Calculated properties

When SrPd5Ge2 [Immm] is calculated with r2SCAN meta-GGA, the computed VBM–CBM gap is 0.00 eV.